1. amorphous In-Ga-Zn oxide (In:Ga:Zn = 2:1:3), O atom (bonded to 1 In, 1 Ga and 1 Zn; 2.82 Å from the defect) at an O vacancy holding one H (charge -1; as H on metal; the missing O was bonded to 2 In, 1 Ga and 1 Zn; nearest metals In at 2.1 Å, Zn at 2.1 Å, Ga at 2.1 Å, In at 2.2 Å and Zn at 3.3 Å): HSE06 on r2SCAN geometries (remark: such values missed their lab check; a learned potential made the glass; metals trap two of the electrons, and in HSE06 such forms are almost never as stable as charge +1; includes a lasting rearrangement of the glass; the sign means little, as η is near 1) quadrupole coupling C_Q of ¹⁷O -2.84 MHz
2. CH3NCH surface species on a TaSi2(10-12) slab with silicon termination: RPBE//rev-vdW-DF2 (remark: the same calculation in rev-vdW-DF2 missed its lab check) formation energy (against CH4(g), NH3(g) and H2(g)) 2.81 eV
3. gaseous GeCl2(NMe3), name: dichloro(trimethylamine)germanium: ωB97M-V without VV10//ωB97X-D3(BJ) dipole moment 6.09 D
4. dissociative electron capture by gaseous AlOBr to give AlBr + O⁻: r2SCAN-D4//ωB97X-D3(BJ) (remark: not checked against measurements) thermochemical threshold energy at 0 K 3.09 eV
5. nitrogen vacancy (V_N) in the vicinity of the Al2O3/GaN(0001) interface, 1.5 Å into GaN from interface 1, Ga-polarity (0001) face of GaN touching Al2O3, 4 bonds to Ga: r²SCAN (remark: one site in one model; a metastable level in HSE06; the defect moves or rebonds away from this site; includes a wider rearrangement of the stack; not converged with the cell's size; the same calculation in HSE06 missed its lab check) transition level above valence band of GaN (+3/+2) 1.34 eV
6. amorphous SiO2/amorphous InGaZnO4 heterostructure, O atom (bonded to 2 Ga at 1.84 Å and 1 In at 2.34 Å; 1.7 Å from the defect's centre; 3.9 Å into the amorphous InGaZnO4 from the interface) at a Ga vacancy with added H (charge -2; 2.9 Å into the amorphous InGaZnO4 from the interface) in a stack: HSE06 (remark: one small model of the interface; includes a wider rearrangement of the stack) intrinsic-atomic-orbital (IAO) charge of O (ground state) -0.80 e
7. Si(110), with one H on each top Si atom, etch step (*Si)(*SiH)2SiF + F2(g) → (*Si)(*SiH)SiF2 + *SiHF (F2 breaking the Si-Si chain bond), 1.25 nm² cell: r2SCAN+rVV10 (remark: the molecule's second half may instead land elsewhere or escape) length of the new Si-F bond in the product (shorter of two) 1.61 Å, length of the new Si-F bond in the product (longer of two) 1.62 Å
8. Cu substituting for Mo in amorphous Mo2C, mean of the per-site values: RPBE on r2SCAN geometries (remark: not checked against measurements; a learned potential made the glass; sites were chosen for an easy hop of the host's atom) binding energy to a neighbouring Mo vacancy (positive if they attract) 0.21 eV